DFT results

crystal & space group & measured & theory & remark & result \\
\hline
LiIn$_{4}$P$_{3}$Te$_{2}$(001) surface & No. 119 & - & r2SCAN+rVV10 & may be polar & γ$_{surf}$ 0.85 J/m2 \\
ThCr2Si2-type LaCo$_{2}$Si$_{2}$ & - & - & r2SCAN & - & shear modulus of elasticity 75 GPa; tensile modulus 184 GPa \\
RbSn$_{16}$Si$_{3}$Sb$_{3}$ & No. 160 & - & r2SCAN & - & bulk elastic modulus 35 GPa \\
Gd$_{6}$WO$_{12}$ & No. 148 & Gd6WO12 (phase not stated): formation enthalpy -6410.3 kJ/mol (298 K) & r2SCAN & - & E$_{f}$ -3.53 eV per atom \\